DFT results

Task: estimate the r2SCAN result for neutral Ga on the Al site in Ca2GaAl (Cmcm) (supercell of 32 atoms).
Answer: average outward movement of the atoms coordinating the defect site 0.005 angstrom and maximum change in position of a host atom 0.026 angstrom

Q: What does r2SCAN give for a neutral Cu-on-Ni antisite in CuCoNiS4 (Imma) (28-atom cell)?
A: The average outward movement of the atoms coordinating the defect site is 0.065 angstrom and the maximum change in position of a host atom is 0.074 angstrom.